{"compound": "amorphous In-Ga-Zn oxide (In:Ga:Zn = 2:3:1)", "system": "O atom (neighbours Ga at 1.95 Å (which has 5 O), In at 2.18 Å (6 O), In at 2.18 Å (6 O), In at 2.32 Å (5 O)), defect-free, quenched sample 4, 1 eV broadening, energy scale calibrated to ZnO's measured peak", "method": "r2SCAN with half a core hole", "remark": "such values missed their lab check; a learned potential made the glass", "O K-edge absorption onset at a cross section of 0.25 Mb [eV]": 531.76, "O K-edge absorption centroid position in the 528–548 eV window [eV]": 538.80, "O K-edge NEXAFS peak position (1st of 4) [eV]": 533.3, "O K-edge photoabsorption peak location (no. 2 of 4) [eV]": 537.3, "oxygen K-edge NEXAFS peak position (3rd peak out of 4) [eV]": 539.1, "oxygen K-edge absorption peak energy (4th of 4 peaks) [eV]": 544.2}
{"compound": "amorphous In-Ga-Zn oxide (In:Ga:Zn = 1:4:1)", "system": "O atom (neighbours Ga at 1.84 Å (which has 4 O), In at 2.05 Å (5 O), Zn at 2.06 Å (5 O)), defect-free, quenched sample 6, rearranged to a lower form, 1 eV broadening, energy scale calibrated to ZnO's measured peak", "method": "LAK with a full core hole on r2SCAN geometries", "remark": "such values missed their lab check; a learned potential made the glass", "O K-edge absorption onset at a cross section of 0.25 Mb [eV]": 531.53, "O K-edge absorption centroid position in the 528–548 eV window [eV]": 538.67, "O K-edge NEXAFS peak position (1st of 3) [eV]": 534.6, "O K-edge photoabsorption peak location (no. 2 of 3) [eV]": 539.8, "oxygen K-edge NEXAFS peak position (3rd peak out of 3) [eV]": 545.4}
{"compound": "a-InGaO (In:Ga = 3:1)", "system": "O atom (neighbours Ga at 1.88 Å (which has 4 O), In at 2.17 Å (5 O), In at 2.19 Å (6 O), In at 2.29 Å (6 O)), sample 5, generated by quenching, no defect introduced, smeared by 1 eV, energy axis anchored to the peak position measured for ZnO", "method": "r2SCAN with half a core hole", "remark": "such values missed their lab check; a learned potential made the glass", "O K-edge absorption onset at a cross section of 0.25 Mb [eV]": 532.39, "O K-edge absorption centroid position in the 528–548 eV window [eV]": 538.71, "O K-edge NEXAFS peak position (1st of 2) [eV]": 534.3, "O K-edge photoabsorption peak location (no. 2 of 2) [eV]": 538.2}
{"compound": "amorphous InGaZnO_x (In/Ga/Zn molar ratio 1/3/6)", "system": "O atom (neighbours Ga at 1.79 Å (which has 4 O), Zn at 1.91 Å (4 O), Zn at 1.94 Å (4 O)), sample 6, generated by quenching, no defect introduced, smeared by 1 eV, energy axis anchored to the peak position measured for ZnO", "method": "LAK with a full core hole on r2SCAN geometries", "remark": "such values missed their lab check; a learned potential made the glass", "O K-edge absorption onset at a cross section of 0.25 Mb [eV]": 532.14, "O K-edge absorption centroid position in the 528–548 eV window [eV]": 538.62, "energy position E_max of the only O K-edge XAS maximum [eV]": 536.2}
{"compound": "a-InGaO (In:Ga = 1:2)", "system": "O atom (of a hydroxyl; neighbours Ga at 1.86 Å (which has 4 O), Ga at 1.88 Å (5 O); H at 0.994 Å; 0.99 Å from the defect) at interstitial H (charge +1; as a hydroxyl; nearest metals Ga at 2.5 Å, Ga at 2.6 Å, Ga at 2.8 Å, Ga at 2.9 Å and In at 3.1 Å), broadened by 1 eV, energy scale aligned to the experimental peak of ZnO", "method": "r2SCAN with half a core hole", "remark": "such values missed their lab check; a learned potential made the glass; includes a lasting rearrangement of the glass", "O K-edge absorption onset at a cross section of 0.25 Mb [eV]": 534.71, "O K-edge absorption centroid position in the 528–548 eV window [eV]": 540.73, "O K-edge NEXAFS peak position (1st of 3) [eV]": 536.6, "O K-edge photoabsorption peak location (no. 2 of 3) [eV]": 539.8, "oxygen K-edge NEXAFS peak position (3rd peak out of 3) [eV]": 541.9}
{"compound": "amorphous InGaZnO_x (In/Ga/Zn molar ratio 3/2/1)", "system": "O atom (neighbours Ga at 1.81 Å (which has 4 O), In at 2.07 Å (5 O), In at 2.13 Å (6 O); 3.73 Å from the defect) at an O vacancy (charge 0; the missing O was bonded to 2 In, 1 Ga and 1 Zn; nearest metals Ga at 1.5 Å, In at 2.1 Å, In at 2.6 Å, Zn at 2.9 Å and Zn at 3.0 Å), broadened by 1 eV, energy scale aligned to the experimental peak of ZnO", "method": "r2SCAN with a full core hole", "remark": "such values missed their lab check; a learned potential made the glass", "O K-edge absorption onset at a cross section of 0.25 Mb [eV]": 531.62, "O K-edge absorption centroid position in the 528–548 eV window [eV]": 538.87, "O K-edge NEXAFS peak position (1st of 2) [eV]": 535.3, "O K-edge photoabsorption peak location (no. 2 of 2) [eV]": 540.6}
{"compound": "a-InZnO (In:Zn = 1:2)", "system": "O atom (neighbours Zn at 2.02 Å (which has 4 O), Zn at 2.02 Å (4 O), Zn at 2.05 Å (4 O), In at 2.15 Å (5 O); 1.66 Å from the defect) at an O vacancy (charge +2; the missing O was bonded to 1 In and 3 Zn; nearest metals Zn at 1.8 Å, In at 2.5 Å, Zn at 2.5 Å, Zn at 2.6 Å and In at 3.3 Å), broadened by 1 eV, energy scale aligned to the experimental peak of ZnO", "method": "LAK with a full core hole on r2SCAN geometries", "remark": "such values missed their lab check; a learned potential made the glass; includes a lasting rearrangement of the glass", "O K-edge absorption onset at a cross section of 0.25 Mb [eV]": 531.23, "O K-edge absorption centroid position in the 528–548 eV window [eV]": 538.46, "O K-edge NEXAFS peak position (1st of 3) [eV]": 532.1, "O K-edge photoabsorption peak location (no. 2 of 3) [eV]": 535.8, "oxygen K-edge NEXAFS peak position (3rd peak out of 3) [eV]": 546.3}
{"compound": "amorphous In-Ga-Zn oxide (In:Ga:Zn = 4:1:1)", "system": "O atom (neighbours In at 2.10 Å (which has 5 O), In at 2.12 Å (6 O), In at 2.16 Å (6 O), In at 2.24 Å (6 O)), defect-free, quenched sample 2, 1 eV broadening, energy scale calibrated to ZnO's measured peak", "method": "r2SCAN with half a core hole", "remark": "such values missed their lab check; a learned potential made the glass", "O K-edge absorption onset at a cross section of 0.25 Mb [eV]": 531.55, "O K-edge absorption centroid position in the 528–548 eV window [eV]": 538.72, "O K-edge NEXAFS peak position (1st of 4) [eV]": 533.4, "O K-edge photoabsorption peak location (no. 2 of 4) [eV]": 536.5, "oxygen K-edge NEXAFS peak position (3rd peak out of 4) [eV]": 539.3, "oxygen K-edge absorption peak energy (4th of 4 peaks) [eV]": 546.4}